Computed values

| Crystal | Symmetry | System | Functional | Remark | Result |
|---|---|---|---|---|---|
| HZO | Cmmm | Ag_Hf center | HSE06 | - | distance from the Ag atom to its nearest neighbour, O (charge +1) 2.01 Å; displacement of the Ag atom from the lattice site (charge +1) 0.00 Å; distance from the Ag atom to its nearest neighbour, O (charge 0) 2.02 Å; displacement of the Ag atom from the lattice site (charge 0) 0.00 Å; distance from the Ag atom to its nearest neighbour, O (charge -1) 2.13 Å; displacement of the Ag atom from the lattice site (charge -1) 0.00 Å |
| tetragonal barium titanate | P4mm | Ag_i center | DD-RSH-CAM | the perfect host is probably unstable at 0 K | distance from the Ag atom to its nearest neighbour, O (charge +3) 1.95 Å; distance from the Ag atom to its nearest neighbour, O (charge +2) 2.07 Å; distance from the Ag atom to its nearest neighbour, O (charge +1) 2.17 Å |